{"formula": "SrAu₂ZnSn", "sg": "I4̄m2", "xc": "r2SCAN", "unit-cell edge length a [angstrom]": 4.471, "lattice constant c [angstrom]": 11.63, "density ρ [g/cm3]": 9.507, "average nearest-neighbour interatomic distance [angstrom]": 2.858}